Within DFT-r2SCAN, C15 NdIr$_{2}$ is found to have an imaginary dielectric function ε$_{2}$ (interband only) at 0.5 eV of 87, an imaginary dielectric function ε$_{2}$ (interband only) at 0.75 eV of 76, an imaginary dielectric function ε$_{2}$ (interband only) at 1 eV of 61, an imaginary dielectric function ε$_{2}$ (interband only) at 1.25 eV of 58, an imaginary dielectric function ε$_{2}$ (interband only) at 1.5 eV of 49 and an imaginary dielectric function ε$_{2}$ (interband only) at 2 eV of 34.
Within DFT-r2SCAN, TaRh in P4/mmm is found to have a ħω_p (intraband, unscreened) of 7.49 eV, a lowest principal unscreened plasma frequency of 7.43 eV, a lowest-energy plasmon of 10.24 eV, a solar energy absorption of an opaque layer of 36 %, a visible light transmission (VLT) through a 10 nm film of 15 % and a hyperbolic spectral bandwidth Δ(ħω) of 0.00 eV.
Pd$_{5}$Pt$_{6}$In in Immm was studied in DFT-r2SCAN, where its plasma energy equals 4.54 eV, its v$_{F}$,rms equals 3.02 ×10⁵ m/s, its λ × ρ$_{0}$ equals 8.73 ×10⁻¹⁶ Ω m², its minimum plasma frequency equals 4.33 eV, its highest plasma frequency ω$_{p}$ in any direction equals 4.92 eV and its ρλ product along the best axis equals 7.70 ×10⁻¹⁶ Ω m².
LaFe$_{2}$C$_{2}$ in Fddd was studied in DFT-r2SCAN, where its bulk resistivity times mean free path along the axis where the product is largest equals 38.4 ×10⁻¹⁶ Ω m².